PBEsol run on HfSiO4 [I41md] finished: crystallographic density D_x = 7.395 g/cm^3, average nearest-neighbor distance ⟨d_NN⟩ = 1.808 Å, a-axis lattice constant = 6.381 Å, c lattice constant = 5.968 Å, average of the 6 shortest interatomic distances from the Hf site = 2.050 Å [observed: HfSiO4 (hafnon, zircon type, I41/amd): density 6.976 g/cm³ (from X-ray cell)]